Within r²SCAN ΔSCF on r²SCAN+rVV10 geometries, a C atom (bonded to 3 F and C) of intact adsorbed CF3COOH on F-terminated m-HfO2(-111) (18.3 F nm⁻²) (at a coverage of 0.76/nm²) (remark: not checked against measurements; the surface is metastable, as it has a lower form; a bond of the surface opens) is found to have a C 1s CLS vs. the C site with 3 F and one C as bonded neighbors in gas-phase CF3COOH of -0.08 eV, a ΔBE_initial-state(C 1s) vs. C bonded to 3 F and C in CF3COOH(g) of 0.90 eV and a C 1s BE shift due to final-state effects (ref. C bound to 3 F and C in CF3COOH vapour) of -0.98 eV.
A C atom (bonded to 3 H and N; one of 6 alike) of intact adsorbed P(NMe2)3 on bare Cu(111) (coverage 1.14 per nm²) was studied in PBEsol ΔSCF on r²SCAN+rVV10 geometries (remark: not checked against measurements; the hole is probably overscreened in this small cell), where its core-level C 1s binding-energy shift (relative to C bonded to 3 H and N in gaseous P(NMe2)3, after adding the adsorbate-free surface's work function) equals -0.49 eV.
A C atom (in C9H17N2Zr; bonded to 3 H and N; one of 4 alike) of reacted ZrCp(NMe2)3 (split into C9H17FN2Zr (with F from the slab, with no bond to the surface) and C2H6N (on Si)) on α-cristobalite SiO2(101) with 4.9 F per nm² (coverage 0.61 per nm²) was studied in r²SCAN ΔSCF on r²SCAN+rVV10 geometries (remark: not checked against measurements; other products may be lower), where its C 1s binding energy shift with respect to C bound to 3 H and one N in gas-phase CpZr(NMe2)3 equals 0.44 eV, its initial-state part of the C 1s shift (relative to C bonded to 3 H and N in gaseous ZrCp(NMe2)3) equals 0.87 eV and its ΔBE_fs of C 1s referenced to C bonded to 3 H and N in gaseous ZrCp(NMe2)3 equals -0.43 eV.
The (B_C–Ge_C) defect complex in diamond (carbon) (charge +1, atom: C with 1 B at 1.53 Å and 3 C at 1.53 to 1.60 Å, 1.5 Å from the defect) was studied in PBEsol ΔSCF on r²SCAN geometries (remark: such values missed their lab check; one k-point can split like atoms by about 0.3 eV; less sure, as charge may have moved towards the hole), where its C 1s XPS chemical shift relative to the defect-free host equals 0.33 eV.